DFT results

[r2SCAN meta-GGA] Ga dangling bond back-bonded to three N atoms near the interface of SiO2 on the polar faces of GaN, 0.7 Å into the GaN from interface 1, the Ga face, (0001), of GaN against SiO2, total charge 0, reaction: among the atoms of Ga-H + HF, a step that breaks Ga-O and F-H and forms Ga-F and H-H (remark: one path at one site in one model; the H2 is bound to the site; an end point may not be fully relaxed; not checked against measurements): initial state (IS) energy with the noninteracting neutral passivated defect and HF gas molecule as the reference = -0.22 eV